Simulation summary

formula & space group & system & method & vacuum work function [eV] \\
\hline
monoclinic Cd2P3I & C2/c, No. 15 & (001) surface, t_film = 14.7 Å & PBEsol & 4.95 \\